Simulation summary

crystal; space group; system; functional; remark; result
cubic red copper oxide (Cu2O); Pn-3m, no. 224; H at an interstitial site next to a Cl dopant on an O site, lowest formation energy configuration for each q; DFT-HSE06; not checked against measurements; "donor level (+/0) above Ev 0.41 eV; ∂(ε(+1/0) − E_VBM)/∂P -1 meV/GPa; ∂(E_CBM − ε(+1/0))/∂P 25 meV/GPa"
interstitial H in amorphous InGaZnO4 (cooled at 270 K/ps); -; charge -1, as a hydroxyl whose O is bonded to Ga at 1.92 Å, Ga at 2.12 Å, Zn at 2.28 Å, with the next O 1.64 Å from H; DFT-r2SCAN; "a learned potential made the glass; this method's wavenumbers just missed their lab check"; "harmonic O–H stretch wavenumber 2788 cm-1; r(O–H) 1.014 Å; Bader net charge on hydrogen 0.63 e"
β-trisilicon tetranitride; -; P dopant on a Si site next to a C dopant on a N site, lowest formation energy configuration for each q; DD-r2SCAN; "the pair may not be bound; not checked against measurements"; "relaxation volume ΔV_rel of the -2 charge state, Fermi energy at the valence band edge 5.7 Å³; V_rel (q = -2, EF = CBM) 1.2 Å³; slope of defect formation energy vs. (001) biaxial tensile strain, charge state -2, Fermi level at VBM -219 meV/%; lowest slope of formation energy vs. tensile strain among defect orientations, uniaxial stress along [100], charge -2, Fermi level at the valence band maximum -112 meV/%; max ∂E_form/∂ε for [100] uniaxial stress, tension positive, maximum taken over orientations, charge state q = -2, εF = VBM 34 meV/%"
β-gallium sesquioxide; C2/m, no. 12; Fe at an interstitial site; DD-RSH-CAM; "a lower state may be missing; the carriers may be the host's own; a charge may not be stable; a further charge may be stable; this method missed its lab check"; most positive thermodynamically stable charge state 5 e
gaseous TiCl(OMe)2; -; name: chlorodimethoxotitanium; ωB97M-V without VV10//ωB97X-D3(BJ); -; μ 3.74 D
Si-O bond-breaking step in wet etching of low-k SiCOH (modeled by the Si(OSiH3)2(CH3)-OSiH3 cluster) by aqueous H2PO4⁻; -; 3 added explicit waters, c(etchant) = 1 mol/L, along the associative path; B3LYP-D4/C-PCM; this method missed its lab check; ΔG at 25 °C from the lower to the upper of the two points defining the ωB97M-V barrier 81.1 kJ mol⁻¹
moly disilicide (MoSi2); -; step along [1-11] on the (110) surface, C11b structure, unreconstructed, one layer high, from the vicinal (3 2 -1) surface with terraces 9.8 Å wide, second lowest-energy edge termination in PBEsol at midway chemical potentials, whose least coordinated atom is Si with 5 neighbours, with 1 more Si atom per period than the crystal and its terraces would have, for the Si atom with 7 neighbours within 3.13 Å; DFT-PBEsol; -; "atomic shift from the bulk-truncated position perpendicular to the vicinal plane (positive toward the vacuum) -0.05 Å; average bond length change relative to bulk -0.3 %"
the reaction CCHCHCHCHO* + O* → CCHCHCHCO* + OH* on Rh(211); -; -; harmonic transition-state theory on RPBE//rev-vdW-DF2; -; "log10 of the forward rate constant in site⁻¹ s⁻¹ at 200 °C and unit coverages -2.4; log10 of the forward rate constant in site⁻¹ s⁻¹ at 300 °C and unit coverages 0.3; log10 of the forward rate constant in site⁻¹ s⁻¹ at 400 °C and unit coverages 2.2; 300 °C reverse rate constant per site at unit coverages, log10(k/s⁻¹) -3.6"